DFT results

LDA gives As substituting for Sn (site 3 of 6) in SiSn (space group Pm) (1 in 12) (remark: doubtful: it includes the strain energy of another functional's geometry) a substitution energy of -0.2 eV.
HSE06 gives a Te-for-Sb substitution (site 3 of 3) in Ga7As2Sb5 (space group I-4m2) (1-in-10 replacement) (remark: doubtful: it includes the strain energy of another functional's geometry) a substitution energy of 0.5 eV.